Computed values

According to r2SCAN+rVV10, CsPt6Te2 [Fmmm] (remark: with most of the surface rearranged) has an average surface energy of the equilibrium crystal shape of 0.72 J m⁻², a dominant facet family's share of the equilibrium crystal shape (ECS) area of 48 %, a Wulff shape flatness of 2.46, a Wulff shape elongation of 1.08, a Wulff shape sphericity Ψ of 0.80 and a formation energy E_f of 5 nm NPs of -0.122 eV/atom.
According to r2SCAN+rVV10, Y8O7(O2)5 [P-1] has an elastic shear modulus of 62 GPa and an E-modulus of 165 GPa.
According to r²SCAN, Sc3ThZrCN4 (3 1 -2) [Cm] has a surface energy γ of 1.08 J m⁻².
At the r2SCAN+rVV10 level, Cd3BeTe4 [P63mc] shows a magnetic moment of 0.00 μ_B/atom.
At the r2SCAN+rVV10 level, ordered Cs2NiTe2.5S0.5 [C2] shows a V/N of 38.4 Å3/atom.
According to r²SCAN, Ni6O5 [P4/mmm] has a V/N of 9.2 Å3/atom.
At the GGA-PBEsol level, LiTiV2N4 (0 1 0) [Cmmm] shows a surface energy γ of 1.18 J m⁻².
According to r²SCAN, the (210) surface of ScHfOs2 [Fm-3m] has a surface energy γ of 2.83 J m⁻².
At the r²SCAN level, Ti5TaO3 [P31m] shows a bulk modulus B0 of 210 GPa.
At the GGA-PBEsol level, YMgF5 [C2/c] shows a ΔEf of -3.85 eV/atom.
According to a hydrogen-like model (on r2SCAN's band mass), the point defect H_i in AgCuHgSnS4 [I-4] (remark: a hydrogen-like estimate) has a donor ionisation energy (EC − ED) of 0.00 eV and an ionization energy of the deepest defect level, measured from the nearer band edge of 0.00 eV.
According to HSE, RbSnP [P63mc] has a calculated Eg (direct) of 1.20 eV and a calculated band-gap energy (incl. SOC) of 1.19 eV.
At the r²SCAN level, Mn3FeCo4Sb2 [R-3m] shows a V/N of 12.9 Å3/atom.
According to GGA-PBEsol, Sc5Hf3 [P-6m2] has a ΔEf of 0.01 eV/atom.
According to r2SCAN+rVV10, Ti13Se12S14 (0001) [P-3m1] has a surface energy γ of 0.18 J m⁻².
At the r²SCAN level, inverse perovskite La3SnN shows a V/N of 26.7 Å3/atom.